Simulation summary

We ran BEEF-vdW on rescaled rev-vdW-DF2 geometries on migration of the O atom from a deeper site toward the Al-terminated (110) surface of Al3Ti (4 O* per cell, areal density 5.7 nm⁻², weakest-binding O emerging from its minimum-energy site ≤ 2.15 Å deep to its minimum-energy surface site, other O* staying adsorbed) (remark: not checked against measurements; a lower minimum on the inner side makes the barrier from there higher; the highest saddle may be that of a move along the surface; the saddle leads to a state with another adatom moved; not the effective barrier, as the route passes a lower minimum that would trap the atom) and found that its energy of the saddle point relative to the starting site, without zero-point energy is 0.26 eV.
We ran rev-vdW-DF2 on inward migration of oxygen at the Al/Ir-terminated (110) surface of IrAl (5.9 at./nm² of adsorbed O (3 per simulation cell), weakest-bound atom migrating from the shallower (≤ 2.15 Å) to the deeper (2.15–4.3 Å) subsurface region, most stable site in each, others as surface spectators) (remark: not checked against measurements; metastable, as a structure with another adatom moved lies lower; the saddle leads to a state with another adatom moved; not the effective barrier, as the route passes a lower minimum that would trap the atom) and found that its energy of the saddle point relative to the starting site, without zero-point energy is 1.70 eV.
When inward diffusion of O at the Si-terminated hexagonal MoSi2(10-11) surface (oxygen at 1.4 atoms per nm², moving from its lowest energy minimum at depths up to 2.15 Å to its lowest at depths of 2.15 to 4.3 Å) is calculated with rev-vdW-DF2 (remark: not checked against measurements; a host atom moved far off its site; not the effective barrier, as the route passes a lower minimum that would trap the atom), the energy of the saddle point relative to the starting site, without zero-point energy is 1.28 eV.
When out-diffusion of N at the C54-TiSi2(131) surface terminated by both Si and Ti (axes a < b < c, the most weakly bound atom of an adsorbed layer of 5.4 N atoms/nm² (4 per cell), with the others left on the surface, from its most stable site up to 2.15 Å deep to that on the surface) is calculated with r2SCAN+rVV10 on rescaled rev-vdW-DF2 geometries (remark: not checked against measurements; metastable, as a structure with a displaced host atom lies lower; a lower route may have been missed; not the effective barrier, as the route passes a lower minimum that would trap the atom), the energy of the saddle point relative to the starting site, without zero-point energy is 0.10 eV.